{"formula": "Al in place of one Ni atom 3.3 Å below the Ni/Si-terminated NiSi(010) surface", "case": "axes b < a < c", "xc": "BEEF-vdW on rescaled rev-vdW-DF2 geometries", "remark": "the same calculation in rev-vdW-DF2 missed its lab check on pure metals", "substitution energy of Al for Ni relative to solid Al and ferromagnetic bulk Ni [eV]": 1.82, "segregation energy relative to the equivalent site 5.0 Å below the surface (negative if this site is favored) [eV]": -0.06}
{"formula": "the gas-phase reaction SiH(NMe2)3 + H2O → SiH(NMe2)2(OH) + HNMe2", "xc": "r2SCAN-D4//PBE0-D3(BJ)", "remark": "not checked against measurements; the barrier from the reactants' complex may be much higher", "enthalpy of activation, ΔH‡, at T = 298 K for a single step, with separated reactants as the zero of enthalpy [kJ/mol]": 54.6}
{"formula": "the gas-phase dissociative ionization e⁻ + MoH2F3 → MoHF3 + H⁺ + 2 e⁻", "xc": "PBE0-D3(BJ)//ωB97X-D3(BJ)", "remark": "not checked against measurements", "Eth (thermochemical, 0 K) [eV]": 15.31}
{"formula": "single Cu adatom on Ru(0001) covered by one pseudomorphic Ir layer", "xc": "transition-state theory on RPBE with r2SCAN+rVV10's prefactor", "remark": "not checked against measurements; the added element's arrangement is assumed; only a scale, as the barrier is under 3 kT", "hopping rate per path in the easiest direction at 250 °C [s⁻¹]": 1.8e+11, "hopping rate per path in the easiest direction at 400 °C [s⁻¹]": 3.1e+11}
{"formula": "α-Al2O3", "sg": "R-3c", "case": "N on the O site, charge +2, spin 1/2, about C1 symmetry, nucleus: Al with 5 O at 1.75 to 2.08 Å and 1 N at 2.06 Å, 2.06 Å from the atom with the most spin", "xc": "PBEsol on HSE06 geometries", "remark": "the isotropic part lacks core polarization", "a_iso(²⁷Al) [MHz]": -6.98, "²⁷Al dipolar hyperfine coupling b (A∥ = a_iso + 2b) [MHz]": 1.55}
{"formula": "amorphous 2:1:1 indium-gallium-zinc oxide", "case": "O atom (bonded to 2 In and 1 Zn at 1.90 to 2.05 Å), pristine, quenched model 2", "xc": "DFT (r2SCAN)", "remark": "such values missed their lab check; a learned potential made the glass", "electric quadrupole coupling constant C_Q of the O-17 nucleus [MHz]": 4.19, "EFG asymmetry parameter η": 0.49}
{"formula": "amorphous 5:1:6 indium-gallium-zinc oxide", "case": "O atom (bonded to 2 In and 2 Zn; 2.84 Å from the defect) at an O vacancy holding two H (charge +2; as one H on metal and a hydroxyl; the missing O was bonded to 3 In; nearest metals In at 2.0 Å, In at 2.3 Å, In at 2.6 Å, In at 2.9 Å and In at 3.3 Å)", "xc": "HSE06 on r2SCAN geometries", "remark": "such values missed their lab check; a learned potential made the glass", "electric quadrupole coupling constant C_Q of the O-17 nucleus [MHz]": -1.94}
{"formula": "bare Mo(110) slab", "case": "reaction Mo(PhEt)2 → Mo(PhEt)* + PhEt* (Mo(PhEt)2 = bis(ethylbenzene)molybdenum) at a full inhibitor layer of butanethiol (bound by BuSH → C4H9S* + ½ H2; 5.9 per nm²), in-plane cell area 1.54 nm², pressure of the gas 10 Pa", "xc": "transition-state theory on rev-vdW-DF2//r2SCAN+rVV10", "remark": "not checked against measurements; a structure isn't fully relaxed; a surface atom is drawn up, over an unknown barrier; from a constrained structure, not a true saddle; the final products' energy is unknown; the top may be a constrained point on the way into the layer; with estimated vibrations", "log10(r_net / s⁻¹) per site at 150 °C, competing reactions neglected": -105.5, "log10(r_net / s⁻¹) per site at 250 °C, competing reactions neglected": -85.8, "log10(r_net / s⁻¹) per site at 350 °C, competing reactions neglected": -72.3}
{"formula": "the gas-phase reaction Nb(OH)5 → Nb(OH)4 + OH", "xc": "a collision-limit estimate on CCSD(T)//PBE0-D3(BJ)", "remark": "not checked against measurements", "upper bound on log10(k∞/s⁻¹) at 200 °C": -27.1, "upper bound on log10(k∞/s⁻¹) at 300 °C": -19.2, "upper bound on log10(k∞/s⁻¹) at 400 °C": -13.7}
{"formula": "bare (100)-oriented TiN surface", "case": "ordered monolayer of the phosphonic acid C12H11O3P (R-PO(OH)2 → RPO3H* + ½ H2, R = biphenyl-4-yl)", "xc": "BEEF-vdW on rev-vdW-DF2 geometries", "remark": "not checked against measurements; a small difference, which magnifies errors", "ΔE per added molecule (3.20 → 3.74 molecules/nm², ΔE < 0 favorable) [eV]": -3.0, "ΔE per added molecule (3.74 → 4.48 molecules/nm², ΔE < 0 favorable) [eV]": -0.7}
{"formula": "CH3O* on Ni-terminated δ-Ni2Si(100) (b < a < c)", "case": "surface cell area 1.05 nm²", "xc": "rev-vdW-DF2", "work function of the adsorbate-covered surface at 5.7 per nm² [eV]": 3.76, "adsorbate Bader charge, averaged over the adlayer, at 5.7 adsorbates/nm² [e]": -0.72, "work function of the adsorbate-covered surface at 7.6 per nm² [eV]": 3.46, "adsorbate Bader charge, averaged over the adlayer, at 7.6 adsorbates/nm² [e]": -0.72, "work function of the adsorbate-covered surface at 10.5 per nm² [eV]": 3.68, "adsorbate Bader charge, averaged over the adlayer, at 10.5 adsorbates/nm² [e]": -0.70}
{"formula": "hydrogen transfer from adsorbed SiHOC(CH3)(CHC(CH3)(O)) to the Ru/Si-terminated (110) surface of CsCl-structured RuSi (forming SiOC(CH3)(CHC(CH3)(O))* + H*)", "xc": "optB88-vdW//rev-vdW-DF2", "remark": "not checked against measurements", "surface reaction energy ΔE, each adsorbate in its own cell [eV]": 0.40}